a single Zr adatom on monolayer h-BN was studied in r2SCAN+rVV10, where its nearest-neighbor N distance at the lowest-energy site equals 2.58 Å, its perpendicular height over the clean surface's highest atom, in the most favorable site equals 2.20 Å, its QTAIM (Bader) charge at the minimum-energy site equals 0.41 e and its abs(m_s) of the adatom from Hirshfeld partitioning, lowest-energy adsorption site equals 3.11 μ_B. Within r2SCAN, the (01-12) surface of scandium (Sc) (P63/mmc, #194) (15.4 Å slab, relaxed in the 1×1 cell, cut between atomic planes 1.29 Å apart, for the Sc atom 1.90 Å below the outermost atom) (remark: a lower, probably false magnetic state was set aside) is found to have a vertical shift from the bulk lattice site (positive towards the vacuum) of -0.16 Å, an in-plane shift Δr_∥ from the bulk lattice site of 0.01 Å and a minimum Sc-Sc distance of 3.149 Å. the reaction Co(Me-amd)2* → Co(CH3NC(CH3)NCH2)(Me-amd)* + H* on Co/Si-terminated CoSi(100) precovered with 10.2 H per nm² (1.56 nm² cell, Me-amd: N,N'-dimethylacetamidinate) was studied in harmonic transition-state theory on rev-vdW-DF2 (remark: this method missed its lab check on clean surfaces' barriers; the barrier may be far too high, as the path may not begin at the reactant's lowest pose; may be too fast, as any rise to the separated fragments isn't counted), where its log10(k_1/s⁻¹), forward step, T = 200 °C equals -5.8, its log10(k_1/s⁻¹), forward step, T = 300 °C equals -2.6 and its log10(k_1/s⁻¹), forward step, T = 400 °C equals -0.3. Within r2SCAN, Mn_i diffusion in tantalum (Ta) (P42/mnm, #136) is found to have a QTAIM charge of Mn in the ground-state configuration of -1.18 e, a magnetic moment of Mn in the lowest-energy state of 0 μ_B, a ΔV_rel (ground state) of 12.7 Å3 and a closest Mn-Ta contact in the lowest-energy structure of 2.16 Å. a neutral Lu atom interacting with a neutral Ta atom in vacuum (lowest electronic state found, relative to the separate atoms) was studied in scalar-relativistic LDA (remark: not checked against measurements; lacks spin-orbit coupling, which matters here), where its interatomic potential energy U(r) at r = 1.8 Å equals 1.923 eV, its interatomic potential energy U(r) at r = 2 Å equals -1.385 eV and its interatomic potential energy U(r) at r = 2.2 Å equals -2.452 eV. Within r2SCAN+rVV10, tetragonal (P42/nmc) ZrO2 co-doped with La on 6.25% and Sc on 6.25% of the cation sites, with compensating vacancies on 3.12% of the O sites (stress-free, one quasi-random Zr28La2Sc2O62 cell) (remark: the tetragonal cell is distorted, and is tetragonal only on average; the cell is held, and may deform if free) is found to have an effective polar optical phonon frequency of 172 1/cm. Within HISS, a complex of Ga-site Li and N-site O (Li_Ga–O_N) in gallium nitride (GaN) (net spin 1 μB at charge 0 and 0 μB at charge -1) is found to have a mass-weighted atomic displacement between the relaxed 0 and -1 charge states of 2.00 amu^½ Å and a largest single-atom relaxation between charge states 0 and -1 of 0.30 Å. Ba on Al's site in Ga3AlP4 (P-43m) (an ordered alloy, in the growth that favours it most, with chemical potentials relative to the elements of -2.41 eV for Ba and -1.19 eV for Al) was studied in r2SCAN with HSE06 band edges (remark: not converged with the cell's size; not checked against measurements), where its defect formation energy at the valence band maximum (q = +1) equals 3.90 eV, its defect formation energy at the valence band maximum (q = 0) equals 4.27 eV, its defect formation energy at the valence band maximum (q = -1) equals 5.29 eV and its defect formation energy with E_F halfway between the VBM and CBM equals 4.14 eV.